Simulation summary

- acetic acid adsorbed on α-cristobalite SiO2(101) with 4.9 Si-H per nm², coverage 0.61 per nm², intact: rev-vdW-DF2//r²SCAN+rVV10 (remark: not checked against measurements; at best metastable, as a reacted form is lower in r2SCAN+rVV10) energy of adsorption, negative when adsorption is favorable -0.34 eV
- Al₂O₃ on the cation-terminated In₀.₅Ga₀.₅As(001) surface, O vacancy (charge 0; 0.8 Å into the amorphous Al2O3 from the interface; nearest its centre are In at 1.4 Å, Al at 1.9 Å and O at 2.8 Å) in a stack: PBEsol on HSE06 geometries (remark: atoms' shifts narrowly missed their lab check; one small model of the interface; the alloy is an ordered stand-in; atoms move off their sites) defect-induced initial-state O 1s binding-energy shift for one atom 3.3 Å from the defect center (higher-valued of 2 site types at that distance) 0.58 eV, change in initial-state O 1s binding energy caused by the defect at one atom 3.4 Å from its centre 0.14 eV, defect-induced ΔEB(As 3d) (initial state, averaged over 2 atoms 3.5 Å from the defect center) -0.21 eV, change in initial-state O 1s binding energy caused by the defect at one atom 3.6 Å from its centre -0.62 eV, change in initial-state Al 2p binding energy caused by the defect at one atom 3.9 Å from its centre 0.37 eV, change in initial-state O 1s binding energy caused by the defect at one atom 3.9 Å from its centre 0.06 eV
- second transition state in the aqueous cleavage of the Zn-O bond of Zn(OH)(H2O)2-OIn(OH)2(H2O) (a cluster model of an oxide of In, Ga, Zn or Sn, such as IGZO or ITO) by F⁻, 3 further explicit waters, etchant at 1 mol/L, a path on which the metal first binds the new group; at this point: Zn-O breaks: B3LYP-D4/C-PCM modulus of the imaginary frequency ωi 105 1/cm
- alpha-quartz GeO₂, substitutional gold impurity at the germanium site (AuGe): DD-RSH-CAM (remark: a further charge may be stable; the carriers may be the host's own; a charge may not be stable) upper limit of the stable charge-state range 4 e
- clean (110)-oriented In₀.₅Ga₀.₅As surface, F atom (bonded to In of the surface) of reacted SF6 (split into F3S (with no bond to the surface), F (on In), F (on As) and F (on Ga)), adsorption density 0.69 nm⁻²: HSE06 ΔSCF on r²SCAN+rVV10 geometries (remark: its lab check passed, but had no case like this; the alloy is an ordered stand-in; other products may be lower) F 1s core-level binding energy (CLBE, from the surface's pre-adsorption vacuum level, aligned to one measured peak) 689.09 eV
- W in Im-3m, cubic, Mn solute atom at the (110) surface, Mn adsorbed on the terrace of unreconstructed stepped (5 4 -1), with 11.6 Å terraces and step edges parallel to [1-11], one adatom every 8.2 Å along the step direction: PBEsol (remark: converged only to about 0.04 eV) ΔΦ relative to the clean surface -0.39 eV
- Ge_2O≡Ge• dangling bond with added SH, near the HfO₂/Ge(001) interface, 0.3 Å from the bottom HfO₂/Ge(001) interface (interface 2), on the Ge side: r2SCAN (remark: one site in one model; one charge is only metastable; a lower structure may be missing; a nearby site is lower; a lower state of another sort isn't counted; the same calculation in HSE06 missed its lab check) +1/0 CTL with respect to the VBM of Ge -0.56 eV
- Nb diffusion within the Σ5 symmetric tilt grain boundary with (310) boundary plane and [001] tilt axis in fcc Rh: r2SCAN (remark: this method missed its lab check) energy change on segregation from the lowest-energy site in bulk Rh (negative if energetically favourable) -0.22 eV
- isolated Cu_ad on Al(111) (biaxial tension, ε = 3%): transition-state theory on PBEsol with r²SCAN+rVV10's prefactor (remark: not checked against measurements; the prefactor is assumed, and may be tenfold off; only a scale, as the barrier is under 3 kT) surface exchange rate per path for the adatom at 400 °C 2.1e+11 s⁻¹
- Ta₂AlC in P6₃/mmc, hexagonal, migration of the tin interstitial: r2SCAN local magnetic moment on Sn in the most stable configuration 0 μB, relaxation volume in the lowest-energy state 17.1 Å³, d_min(Sn-Ta) in the lowest-energy configuration 2.86 angstrom, d_min(Sn-Al) in the lowest-energy configuration 3.10 angstrom
- aqueous cleavage of the Sn-O bond of Sn(OH)3-OZn(OH)(H2O)2 (a cluster model of an oxide of In, Ga, Zn or Sn, such as IGZO or ITO) by H2O2 (keeping its O-O bond), 3 extra explicit H2O, [etchant] = 1 M, incoming ligand coordinates to the metal first: ωB97M-V/SMD//B3LYP-D4 (remark: this method missed its lab check; the metal has fewer neighbors than in many solids, so may react far more easily than its film; the metal may hold too few waters; ωB97M-V's barriers on metals are below measured ones; forms with a further bridge, which can be much lower, were left out) gas-phase electronic contribution to the activation free energy at 25 °C -11.0 kJ mol⁻¹, continuum solvation contribution to the Gibbs energy of activation at 25 °C 60.2 kJ mol⁻¹, zero-point energy contribution to the Gibbs free energy of activation at 25 °C 0.1 kJ mol⁻¹, ΔH‡_thermal (25 °C, excl. ZPE) -1.8 kJ mol⁻¹
- MoSi₂ in I4/mmm, tetragonal, Ir dissolved, Δμi ≤ 0 and vacancy E_f ≥ 0 as the only bounds on the rich limits, no limits from other compounds: optB86b-vdW on r²SCAN geometries (remark: the same calculation in r2SCAN missed its lab check; may not be converged with the cell's size; this route is in doubt) Q (V_Mo mechanism, equilibrium, Mo-rich, from the most stable site) 9.13 eV, equilibrium activation energy for diffusion by the Si vacancy mechanism, relative to its most stable site (Mo-rich limit) 2.64 eV, equilibrium activation energy for diffusion by the Mo vacancy mechanism, relative to its most stable site (Si-rich limit) 7.75 eV, Q (V_Si mechanism, equilibrium, Si-rich, from the most stable site) 5.40 eV